| compound | symmetry | method | remark | ω_max(Γ) [1/cm] |
|---|---|---|---|---|
| InRbTe₂ | I4/mcm | r²SCAN | without LO-TO splitting | 185 |